First-principles data

4H-SiC, Ti incorporated on the Si sublattice complexed with Mg incorporated on the Si sublattice (Ti_Si–Mg_Si), on the quasi-cubic site of Si and the quasi-cubic site of Si, net spin 1 μB at charge -1 and 0 μB at charge -2; DD-r2SCAN (remark: from an extrapolated curve; such barriers missed their lab check, and real ones can be far lower); classical hole trapping barrier from configuration-coordinate potential energy curves, defect charge -2 before capture 0.79 eV
Ta substituting for Ti at the (113) twin boundary in C54 TiSi2, one solute atom per 0.72 nm², with a the shortest axis and c the longest; DFT (PBEsol) (remark: not checked against measurements); E_seg,min (from a substitutional site in bulk TiSi2, negative if bound) 0.12 eV
Ga2O3 in the amorphous state, O atom (neighbours Ga at 1.91 Å (which has 5 O), Ga at 1.93 Å (5 O), Ga at 1.94 Å (5 O)), defect-free, quenched sample 5, 1 eV broadening, energy scale calibrated to ZnO's measured peak; LAK with a full core hole on r2SCAN geometries (remark: not checked against measurements; a learned potential made the glass); σ_peak (O K-edge absorption, 1st of 4 peaks) 1.10 Mb; maximum cross-section σ_max of O K-edge absorption peak 2 of 4 0.63 Mb; maximum cross-section of the 3rd of 4 peaks in the O K-edge absorption spectrum 0.50 Mb; O K-edge absorption cross section at the 4th of 4 peaks 0.49 Mb
amorphous oxide of In and Zn in the atomic ratio 2:1, O atom (bonded to 2 In and 1 Zn; 3.05 Å from the defect) at interstitial H (charge -1; as a hydroxyl; nearest metals Zn at 2.4 Å, In at 2.5 Å, Zn at 2.8 Å, Zn at 2.8 Å and Zn at 2.9 Å); LAK on r2SCAN geometries (remark: such values missed their lab check; a learned potential made the glass; it may ionize in a larger cell; metals trap two of the electrons, and in HSE06 such forms are almost never as stable as charge +1; includes a lasting rearrangement of the glass); ¹⁷O quadrupole coupling C_Q (eQV_zz/h) 3.79 MHz
monoclinic ZrO2 (P21/c), Al on Zr's site next to Y on Zr's site, charge -1, spin 1/2, about C1 symmetry, nucleus: Zr with 7 O at 2.03 to 2.33 Å, 3.72 Å from the atom with the most spin; DD-PBE0 on HSE06 geometries (remark: this charge is never the stable one; the isotropic part is numerically unsure by about 3 MHz; the isotropic part lacks core polarization); isotropic hyperfine parameter a for zirconium-91 1.34 MHz
F-precovered Rh(111) (11.9 F per nm²) with adsorbed BH2, 1.01 nm² cell; rev-vdW-DF2; q_ads (Bader) 0.36 e; change in work function due to adsorption -0.26 eV; highest-frequency harmonic mode of the adsorbate 2581 cm⁻¹
InN (000-1) surface, 2×2, In adatoms, otherwise adsorbate-free, reaction C3H8(g) → CH(CH3)2* + H* (dissociative adsorption; CH(CH3)2 goes to the In adatom and H to the N rest atom) at an adatom and the nearest rest atom (bare In and bare N), 1.30 nm² cell; r2SCAN+rVV10; length of the newly formed C-In bond in the product 2.18 Å; length of the newly formed H-N bond in the product 1.02 Å
solid Sr2(iPr-guan)4, molecular crystal, space group P-1, 2 formula units per primitive cell; rev-vdW-DF2; calculated density 1.245 g/cm^3
gas-phase ligand exchange Rh(CH2CHCH2)3 + Al(N(CH3)2)3 → Rh(CH2CHCH2)2(N(CH3)2) + Al(CH2CHCH2)(N(CH3)2)2; ωB97X-D3(BJ); entropy change at 298 K and 1 bar from the separated reactants to the singlet activated complex of step 1 of 2 -178.6 J/(mol K); ΔZPVE (TS minus isolated reactants, singlet PES, step 1 of 2) -1.9 kJ mol⁻¹
hydroxylated α-cristobalite SiO2(101) (single silanols, 4.9 OH/nm²), band of the bend of OH bonded to In and Si (one mode per cell) at the reacting site after the step O-SiMe3* + InMe3 → O-InMe2* + SiMe4 (earlier: SiMe3(NMe2) binds at O-H and loses NMe2 as HNMe2), 1.6 nm² cell; r2SCAN+rVV10 (remark: such values missed their lab check in r2SCAN+rVV10; the product may have lower forms); harmonic normal-mode frequency 1080 cm⁻¹; harmonic vibrational frequency upon H-to-D isotopic substitution 815 cm⁻¹
amorphous In-Ga oxide (In:Ga = 3:1), O atom (bonded to 3 In; 3.33 Å from the defect) at an O vacancy holding one H (charge +1; as H on metal; the missing O was bonded to 3 In and 1 Ga; nearest metals Ga at 2.0 Å, In at 2.1 Å, In at 2.2 Å, In at 2.4 Å and In at 3.6 Å); DFT (r2SCAN) (remark: not checked against measurements; a learned potential made the glass; without the cell's charged background, about 0.2 eV higher per unit of positive charge; with the core hole its sign may differ); initial-state O 1s core-level binding energy shift relative to the O average in the defect-free film -0.12 eV; initial-state O 1s core-level shift (CLS) from the same atom's binding energy in the pristine structure 0.18 eV
metathesis reaction MoBr4 + BCl3 → MoBr3Cl + BBrCl2 in the gas phase; r2SCAN-D4//ωB97X-D3(BJ) (remark: not checked against measurements); enthalpy of reaction at 298 K 18.1 kJ mol⁻¹
[In(C2H3N3)2(OH)(H2O)3]2+ (solvent: water), octahedral, singlet, ligand bound by 2 ring N, protonated at ring N ×2; ligand, in any protonation state: 1,2,4-triazole; ωB97M-V/SMD//B3LYP-D4 with no outer waters; HOMO level -10.794 eV; LUMO energy (may be a diffuse state) 0.271 eV; ΔE_solv (continuum model) -782.6 kJ mol⁻¹; electric dipole moment μ (centre-of-mass origin) 7.31 D
LiF (Fm-3m, no. 225), in shear on (111) along [11-2], other stresses relaxed; DFT (r2SCAN) (remark: past the first instability in r2SCAN); shear stress based on instantaneous area at a shear strain γ of 42% 12.6 GPa; shear stress based on instantaneous area at a shear strain γ of 45.5% 12.5 GPa; shear stress based on instantaneous area at a shear strain γ of 49% 12.2 GPa
Si0.5Ge0.5(100)-(2×1), with one Cl on each dimer atom, surface Si atom (bonded to Cl, 2 Si and Ge; 3.4 Å below the adsorbate-free surface's top heavy atom) beside intact adsorbed RuO4, coverage 0.82 per nm²; r2SCAN ΔSCF on r2SCAN+rVV10 geometries (remark: its lab check passed, but had no case like this; one random arrangement of the alloy; at best metastable, as a reacted form is lower; a bond of the surface opens); Si 2p3/2 core-level binding energy (CLBE, from the surface's pre-adsorption vacuum level, aligned to one measured peak) 106.09 eV; binding energy offset of the silicon 2p3/2 photoemission peak from the substrate's own peak 0.78 eV; initial-state Si 2p3/2 chemical shift referenced to the substrate signal 0.60 eV; Si 2p3/2 final-state shift vs. the substrate line 0.18 eV
reaction AlH(N(CH3)2)2* → Al(N(CH3)2)2* + H* on Al-terminated NiAl(100); optB88-vdW//rev-vdW-DF2 (remark: this method puts whole depositions too far uphill); reaction energy E_rxn, non-interacting separate adsorbates 0.16 eV
monoclinic HfO2 (P2_1/c, no. 14), Lu incorporated on the Hf sublattice complexed with F incorporated on the O sublattice (Lu_Hf–F_O), in its lowest form at each charge; DD-r2SCAN (remark: the supercell may bias an open shell's anisotropy; not checked against measurements); lowest principal value of the elastic dipole tensor for q = -1, EF = E_VBM (positive = expansive) 5.8 eV; intermediate principal component of the defect elastic dipole in charge state -1, Fermi energy at the valence-band maximum, positive for a defect that expands the host 7.9 eV; largest principal value of the elastic dipole tensor in charge state -1 with the Fermi level at the VBM (positive for lattice expansion) 13.9 eV
low-density amorphous structure of InGaZnO4 at 5.53 grams per cubic centimetre, metal with a share of the trapped electrons at an O vacancy holding one H (charge -1; with two electrons trapped on metals); HSE06 on r2SCAN geometries (remark: such values missed their lab check; a learned potential made the glass; some sites may ionize in a larger cell; some sites aren't minima in HSE06; some sites include a lasting rearrangement of the glass; most sites are probably less stable than at charge +1); ⁶⁷Zn nuclear quadrupole coupling constant C_Q (mean absolute value, 12 sites with Zn in that position) 33.3 MHz; smallest magnitude of C_Q = e²qQ/h for ⁶⁷Zn among 12 sites where the species is Zn 18.3 MHz; maximum absolute nuclear quadrupole coupling constant C_Q of zinc-67 among 12 sites where that atom is zinc 51.2 MHz; standard deviation (1σ) of the magnitude of the ⁶⁷Zn quadrupolar coupling constant C_Q over 12 Zn sites 10.3 MHz
N diffusion along the Σ5 (001) twist grain boundary in bcc Mo; DFT (PBEsol) (remark: the same calculation in r2SCAN missed its lab check); Ea along [310], with any defect formation energy included 1.71 eV; Ea along [-130], with any defect formation energy included 1.71 eV; change in diffusion activation energy from bulk to boundary (direction of lowest activation energy) 0.92 eV; activation energy in the easiest direction minus the bulk value, plus the segregation energy -1.69 eV
gas-phase dissociative electron attachment e⁻ + Nb(O)HEt2 → Nb(O)Et2 + H⁻; r2SCAN-D4//ωB97X-D3(BJ) (remark: not checked against measurements); thermochemical reaction threshold ΔE(0 K) 2.29 eV
gaseous HfF, name: hafnium monofluoride; binary-encounter-Bethe (BEB) theory on G0W0 levels//ωB97X-D3(BJ) (remark: not checked against measurements); electron-impact TICS at 50 eV 7.28 Å²; electron-impact TICS at 70 eV 7.25 Å²; electron-impact TICS at 100 eV 6.83 Å²; electron-impact TICS at 200 eV 5.33 Å²; electron-impact TICS at 500 eV 3.15 Å²; electron-impact TICS at 1000 eV 1.92 Å²
theta-Al2O3 (C2/m, no. 12), H interstitial complexed with the H interstitial (H_i–H_i), charge +1, spin 1/2, about C1 symmetry, nucleus: O with 3 Al at 1.74 to 1.83 Å, 2.46 Å from the atom with the most spin; r2SCAN on HSE06 geometries (remark: this charge is never the stable one); CQ(¹⁷O) 3.40 MHz; Voronoi spin population of the atom 0.042 electrons
AlN(10-10) with coadsorbed OH and H, one on each first-layer Al and N atom, respectively, F atom (bonded to W, and to Al of the surface; accepting an H bond from N) of intact adsorbed WF6, coverage 1.08 per nm²; r2SCAN ΔSCF on r2SCAN+rVV10 geometries (remark: its lab check passed, but had no case like this; the surface is metastable, as it has a lower form; partly dissociated, with a bond stretched by over 18%; at best metastable, as a reacted form is lower; a bond of the surface opens); F 1s core-level binding energy (CLBE, from the surface's pre-adsorption vacuum level, aligned to one measured peak) 690.93 eV
polar orthorhombic (Pca21) HfO2 with N on 1.56% of the anion sites and H on 1.56% of the anion sites, stress-free, Hf32O62NH cell, single domain, axis 1 the long one and 3 along the polarization as counted from fluorite; hybrid DFT (HSE06) (remark: not checked against measurements); piezo coefficient d33 -1.2 pm/V; piezo coefficient d31 -3.6 pm/V; piezo coefficient d32 -1.6 pm/V; piezo coefficient d15 -3.1 pm/V; piezo coefficient d24 5.3 pm/V; d33,f of a substrate-clamped film along the c axis -2.64 pm/V